Computed values

TaNb₂MoW₂ (C2/m, monoclinic) by MS-B86bl (remark: doubtful: it includes the strain energy of another functional's geometry) → ΔE_mix vs. P2/m TaNb₂Mo₃ and P2/m TaNb₂W₃ -2.338 meV atom⁻¹